DFT results

r2SCAN meta-GGA gives a neutral N interstitial in V2Mo7 (P-3m1) (36-atom cell) a density of states within about 0.4 eV of the Fermi level of 0.549 states/eV per atom.
r2SCAN meta-GGA predicts that FrAg2CuS2 (C2/m) has a volume of 31.0 Å³ per atom.
r2SCAN+rVV10 predicts that a S atom occupying a Ga lattice site (SGa) (3-fold site) in FeGa3 (P4_2/mnm) (on 1 of 24 sublattice sites) (remark: doubtful: it includes the strain energy of another functional's geometry) has a substitution energy of 0.39 eV.
DFT (PBEsol) predicts that a (101) slab of NbV4Mn5 (P4/mmm) (slab thickness = 5.6 Å) has a work function of 4.03 eV.
mBEEF predicts that neutral O in an interstitial position (O_{i}) in Ga3AlNAs3 (Pmm2) (32-atom host supercell, chemical potentials taken from the elemental phases) (remark: doubtful: it includes the strain energy of another functional's geometry) has a defect formation energy of -2.31 eV.
DFT (PBEsol) gives a (001) slab of CaCO3 (P-1) (slab thickness = 12.5 Å) a surface energy of 0.37 J/m². When CaCO3 (R-3c) is measured, the surface energy is 0.23 J/m² (single crystal, 298 K).
DFT (PBEsol) predicts that a Mg atom occupying a Sc lattice site (MgSc) (3-fold site) in Sc3P (Pnma) (on 1 of 24 sublattice sites) has a density of states within about 0.4 eV of the Fermi level of 1.067 states/eV per atom.
HSE06 hybrid DFT gives a (11-20) slab of LaAgPb (P6_3mc) (slab thickness = 4.9 Å) a computed smallest direct gap of 0.691 eV.
DFT (PBEsol) predicts that Hf4Ta3MoNb4 (I4mm) has a density of states within about 0.4 eV of the Fermi level of 1.352 states/eV per atom and an energy of mixing from HfTaNb and HfMoNb in the P4/nmm structure of 8.147 meV/atom.
HSE06 hybrid DFT gives a (110) slab of Ag2GeTe3 (Cmc2_1) (slab thickness = 19.8 Å) a surface energy of 0.18 J/m².
PET-OMat-S (machine-learned potential) gives an Ag atom occupying a Ru lattice site (AgRu) (14-fold site) in Ru6GeSi5 (Pmmm) (on 1 of 12 sublattice sites) a substitution energy of 3.21 eV.
DFT (PBEsol) predicts that an I atom occupying a Se lattice site (ISe) (site 1 of 2) in Sc2Se3 (C2/m) (on 1 of 18 sublattice sites) (remark: doubtful) has a substitution energy of 0.37 eV.
HSE06 hybrid DFT predicts that the (101) surface of V2Pt (I4/mmm) (12.9 Å film) has a computed band gap of 0.00 eV.
DFT-LDA predicts that a (001) slab of V4AgTe8 (F-43m) (slab thickness = 16.3 Å) has a work function of 5.23 eV.
vdW-DF2 gives CdBe2HgTe4 (I-42m) an energy of formation of -0.23 eV per atom.
DFT (PBEsol) gives Zr3Co4Ge2Si2 (Immm) a density of states within about 0.4 eV of the Fermi level of 0.689 states/eV per atom.
rev-vdW-DF2 predicts that InSiTe3 (P-31m) has an elastic constant C44 of 9.04 GPa and a Poisson's ratio (Hill average) of 0.261.
r2SCAN meta-GGA predicts that the neutral Mg vacancy (VMg) (site 2 of 3) in SrMg5 (P4/mmm) (magnesium-rich, 54 atoms/cell) (remark: doubtful) has a defect formation energy of 0.66 eV.
DFT (PBEsol) predicts that a (10-10)-oriented film of Sr6Pt2Pd (film thickness ~13 Å, plane indexed on the ordered lattice, Cu replacing the outermost Pt atoms) has a work function of 2.74 eV.
DFT-LDA predicts that a P atom occupying a Se lattice site (PSe) (next to 2 Pt and 1 Te) in Pt2SSe2Te (P2_1) (6.25% P doping) (remark: doubtful: the moment doesn't fit the electron count, so bands are partly filled on this k-mesh) has a net spin moment of the cell of 0.657 μB and a largest spin moment on one atom of 0.191 μB.
HSE06 hybrid DFT gives neutral Hf on the Ni site (HfNi) in HfPt2NiSi4 (Pm) (32-atom host supercell, chemical potentials taken from the elemental phases) (remark: doubtful: it includes the strain energy of another functional's geometry) a defect formation energy of 0.97 eV.
DFT (PBEsol) gives a (100) slab of Pt8Ni (I4/mmm) (slab thickness = 8.2 Å) a surface energy of 2.44 J/m².
HSE06 hybrid DFT predicts that a Ga atom occupying a Zn lattice site (GaZn) in Zn4P6N12O (I-43m) (on 1 of 8 sublattice sites) has a computed widest gap near the Fermi level of 2.106 eV, a computed gap between filled and empty levels of 1.675 eV, a net spin moment of the cell of 1 μB and a largest spin moment on one atom of 0.201 μB.
DFT (PBEsol) gives Y3InIr4O14 (R-3m) a transverse speed of sound in a polycrystal of 3.178 km/s and an elastic Debye temperature of 467.4 K.